Crystal & System & Theory & Remark & Result \\
\hline
gas-phase reaction Al(N(CH3)2)2(CH3O) → AlH(N(CH3)2)(CH3O) + CH3NCH2 & - & r2SCAN-D4//PBE0-D3(BJ) & the same calculation in ωB97M-V missed its lab check on main-group barriers; the saddle lies below the separated products & ΔH‡ at 298 K for one step 160.1 kJ mol⁻¹ \\
gas-phase silylation MoH2Cp2 + SiH2Cl2 → MoH(SiHCl2)Cp2 + H2 & - & r2SCAN-D4//ωB97X-D3(BJ) & not checked against measurements & activation enthalpy at 298 K relative to the separated reactants on the singlet surface 151.0 kJ mol⁻¹ \\
gas-phase reaction HfCp2Cl2 + SiH3OSiOSiH3 → Hf(SiCl(OSiH3)2)Cp2Cl & second reactant: a molecular model of a twofold Si, which is a silylene; surface modeled: silica & r2SCAN-D4//ωB97X-D3(BJ) & not checked against measurements & activation enthalpy at 298 K relative to the separated reactants on the singlet surface -26.1 kJ mol⁻¹ \\
the gas-phase protolysis MoOCl4 + HCOOH → MoO(HCOO)Cl3 + HCl & - & PW6B95-D3(BJ)//ωB97X-D3(BJ) & the same calculation in ωB97M-V missed its lab check on activation energies; the saddle lies below the separated products & activation enthalpy at 298 K relative to the separated reactants on the singlet surface -3.9 kJ mol⁻¹ \\
gas-phase abstraction from Al(CH$_3$)$_3$ by CH$_3$ to form Al(CH$_2$)(CH$_3$)$_2$ and CH$_4$ & - & r2SCAN-D4//ωB97X-D3(BJ) & the same calculation in ωB97M-V missed its lab check on activation energies & doublet TS enthalpy relative to isolated reactants (T = 298 K) 30.3 kJ mol⁻¹ \\
gas-phase reaction Sn(iPr)(NMe2)3 → SnH(iPr)(NMe2)2 + MeN=CH2 & - & ωB97M-V//PBE0-D3(BJ) & not checked against measurements & enthalpy of activation, ΔH‡, at T = 298 K for one step 236.3 kJ mol⁻¹; G$_{TS}$ − G$_{reactants}$ at 298 K and 1 bar, single step 239 kJ mol⁻¹; G$_{TS}$ − G$_{reactants}$ at 500 K and 1 bar, single step 239 kJ mol⁻¹; G$_{TS}$ − G$_{reactants}$ at 700 K and 1 bar, single step 238 kJ mol⁻¹ \\
gas-phase reaction Y(OtBu)3 → Y(OH)(OtBu)2 + Me2C=CH2 & - & ωB97M-V//PBE0-D3(BJ) & not checked against measurements & enthalpy of activation, ΔH‡, at T = 298 K for one step 274.8 kJ mol⁻¹; G$_{TS}$ − G$_{reactants}$ at 298 K and 1 bar, single step 276 kJ mol⁻¹; G$_{TS}$ − G$_{reactants}$ at 500 K and 1 bar, single step 277 kJ mol⁻¹; G$_{TS}$ − G$_{reactants}$ at 700 K and 1 bar, single step 279 kJ mol⁻¹ \\
gas-phase reaction SiCl3OCH3 → SiHCl3 + HCHO & - & RPBE//PBE0-D3(BJ) & the same calculation in ωB97M-V missed its lab check on main-group barriers & ΔH‡ at 298 K for one step 304.7 kJ mol⁻¹ \\
the gas-phase reaction As(NEt2)3 + NH3 → As(NH2)(NEt2)2 + HNEt2 & - & PBE0-D3(BJ) & not checked against measurements; the barrier from the reactants' complex may be much higher & enthalpy of activation, ΔH‡, at T = 298 K for a single step, with separated reactants as the zero of enthalpy 122.3 kJ mol⁻¹; ΔS‡ (298 K, 1 bar), one step, relative to separated reactants -172 J/(mol K) \\
gas-phase reaction SiMe3(OEt) + HF → SiMe2F(OEt) + CH4 & - & r2SCAN-D4//PBE0-D3(BJ) & not checked against measurements; the barrier from the reactants' complex may be much higher & enthalpy of activation, ΔH‡, at T = 298 K for a single step, with separated reactants as the zero of enthalpy 108.5 kJ mol⁻¹ \\
gas-phase reaction SiCl3(CH2CH2CH3) + Si(OCH3)(OSiH3)3 → SiCl2(OCH3)(CH2CH2CH3) + SiCl(OSiH3)3 & second reactant: a molecular model of a methoxy group; surface modeled: silica & PW6B95-D3(BJ)//ωB97X-D3(BJ) & not checked against measurements; part of the path wasn't followed, so the barrier may be higher & activation enthalpy at 298 K relative to the separated reactants on the singlet surface 81.1 kJ mol⁻¹ \\
gas-phase reaction Al(CH3)Br2 → AlBr + CH3Br & - & rev-vdW-DF2//PBE0-D3(BJ) & the same calculation in ωB97M-V missed its lab check on main-group barriers & ΔH‡ at 298 K for one step 357.6 kJ mol⁻¹ \\
gas-phase reaction Ni(dmamp)2 + NH3 → Ni(NH2)(dmamp) + Hdmamp & dmamp: 1-dimethylamino-2-methyl-2-propoxo & ωB97M-V//PBE0-D3(BJ) & not checked against measurements; the saddle lies below the separated products; a ground state's spin is unsure; spin-contaminated; the products need a change of spin; the barrier from the reactants' complex may be much higher & enthalpy of activation, ΔH‡, at T = 298 K for a single step, with separated reactants as the zero of enthalpy 78.2 kJ mol⁻¹; G$_{TS}$ − ΣG(separated reactants) at 298 K and 1 bar, one step 122 kJ mol⁻¹; G$_{TS}$ − ΣG(separated reactants) at 500 K and 1 bar, one step 152 kJ mol⁻¹; G$_{TS}$ − ΣG(separated reactants) at 700 K and 1 bar, one step 182 kJ mol⁻¹ \\
gas-phase reaction Mo((CH3)3CN)2(N(CH3)2)2 → Mo((CH3)3CN)2(CH3NCH2) + HN(CH3)2 & - & ωB97M-V//PBE0-D3(BJ) & this method missed its lab check on main-group barriers; the saddle lies below the separated products & ΔH‡ at 298 K for one step 167.5 kJ mol⁻¹ \\
the gas-phase reaction AlH(CH3)I → Al(CH3) + HI & - & ωB97M(2)//PBE0-D3(BJ) & the same calculation in ωB97M-V missed its lab check on main-group barriers & ΔH‡ at 298 K for one step 263.2 kJ mol⁻¹ \\
gas-phase reaction SiH3(OiPr) → SiH2 + iPrOH & - & r2SCAN-D4//PBE0-D3(BJ) & not checked against measurements; the saddle lies below the separated products & enthalpy of activation, ΔH‡, at T = 298 K for one step 297.3 kJ mol⁻¹ \\
gas-phase reaction Si(nBu)Cl3 → SiHCl3 + C4H8 & C4H8: 1-butene & PBE0-D3(BJ) & not checked against measurements & enthalpy of activation, ΔH‡, at T = 298 K for one step 306.8 kJ mol⁻¹; one-step entropy change on activation at 298 K and 1 bar -4 J/(mol K) \\
the gas-phase reaction Ti(NEt2)(OMe)3 → TiH(OMe)3 + EtN=CHMe & - & r2SCAN-D4//PBE0-D3(BJ) & not checked against measurements; the saddle lies below the separated products & enthalpy of activation, ΔH‡, at T = 298 K for one step 169.3 kJ mol⁻¹ \\
gas-phase reaction Rh(C5Me5)(CO)2 + H2 → RhH(CO)2 + C5Me5H & - & PBE0-D3(BJ) & not checked against measurements; the saddle lies below the separated products; oxidative addition wasn't searched & enthalpy of activation, ΔH‡, at T = 298 K for a single step, with separated reactants as the zero of enthalpy 146.8 kJ mol⁻¹; ΔS‡ (298 K, 1 bar), one step, relative to separated reactants -111 J/(mol K) \\
gas-phase reaction ZnH(nPr) → ZnH2 + propene & - & ωB97M(2)//PBE0-D3(BJ) & not checked against measurements & enthalpy of activation, ΔH‡, at T = 298 K for one step 176.4 kJ mol⁻¹ \\
gas-phase reaction SiH2Cl2 → SiHCl + HCl & - & r2SCAN-D4//PBE0-D3(BJ) & not checked against measurements; the saddle lies below the separated products & enthalpy of activation, ΔH‡, at T = 298 K for one step 278.3 kJ mol⁻¹ \\
gas-phase silylation Ru(CH3)Cp(CO)2 + Si2H6 → Ru(SiH3)Cp(CO)2 + SiH3CH3 & - & ωB97M-V//ωB97X-D3(BJ) & not checked against measurements; part of the path wasn't followed, so the barrier may be higher & activation enthalpy at 298 K relative to the separated reactants on the singlet surface 147.4 kJ mol⁻¹ \\
gas-phase reaction GeH3(OtBu) → GeH2 + tBuOH & - & PBE0-D3(BJ) & not checked against measurements & enthalpy of activation, ΔH‡, at T = 298 K for one step 221.3 kJ mol⁻¹; one-step entropy change on activation at 298 K and 1 bar 2 J/(mol K) \\
gas-phase oxidative addition WCp2 + HCl → WHCp2Cl & - & ωB97M-V//ωB97X-D3(BJ) & this method missed its lab check on activation energies; strong spin-orbit coupling is left out & Δ‡H at 298 K (triplet PES, referenced to separated reactants) -12.0 kJ mol⁻¹ \\
gas-phase reaction CH2CHCHCH2 → CH2CCCH2 + H2 & - & ωB97M-V//PBE0-D3(BJ) & this method missed its lab check on main-group barriers & ΔH‡ at 298 K for one step 479.4 kJ mol⁻¹ \\
gas-phase reaction SiBr2(CH3)2 → SiBr(CH2)(CH3) + HBr & - & rev-vdW-DF2//PBE0-D3(BJ) & the same calculation in ωB97M-V missed its lab check on main-group barriers; the saddle lies below the separated products & ΔH‡ at 298 K for one step 271.9 kJ mol⁻¹ \\
gas-phase reaction GaI3 + H2S → GaI2(SH) + HI & - & ωB97M(2)//PBE0-D3(BJ) & not checked against measurements; the barrier from the reactants' complex may be much higher & enthalpy of activation, ΔH‡, at T = 298 K for a single step, with separated reactants as the zero of enthalpy 40.6 kJ mol⁻¹ \\
gas-phase reaction Ga(tBu)Cl2 → GaHCl2 + Me2C=CH2 & - & CCSD(T)//PBE0-D3(BJ) & the same calculation in ωB97M-V missed its lab check & enthalpy of activation, ΔH‡, at T = 298 K for one step 196.8 kJ mol⁻¹ \\
the gas-phase reaction MoOCl4 + Si(OH)(OSiH3)3 → MoO(OSi(OSiH3)3)Cl3 + HCl & second reactant: a molecular model of a lone silanol; surface modeled: silica & PW6B95-D3(BJ)//ωB97X-D3(BJ) & not checked against measurements & activation enthalpy at 298 K relative to the separated reactants on the singlet surface -2.2 kJ mol⁻¹ \\
gas-phase HI activation by Co(CO)$_3$ through oxidative addition to yield CoHI(CO)$_3$ & - & ωB97M-V//ωB97X-D3(BJ) & this method missed its lab check on activation energies & doublet TS enthalpy relative to isolated reactants (T = 298 K) -22.4 kJ mol⁻¹ \\
gas-phase reaction BiH2(NMe2) → BiH3 + MeN=CH2 & - & PBE0-D3(BJ) & not checked against measurements & enthalpy of activation, ΔH‡, at T = 298 K for one step 256.6 kJ mol⁻¹; one-step entropy change on activation at 298 K and 1 bar 0 J/(mol K) \\
gas-phase silylation SiH2Cl2 + SiH2Cl2 → SiH2ClSiHCl2 + HCl & - & r2SCAN-D4//ωB97X-D3(BJ) & not checked against measurements & activation enthalpy at 298 K relative to the separated reactants on the singlet surface 219.1 kJ mol⁻¹ \\